First-principles data

According to r2SCAN+rVV10, Cu2GeTeSe2 (Cmc21) has a formation energy of -0.21 eV/atom.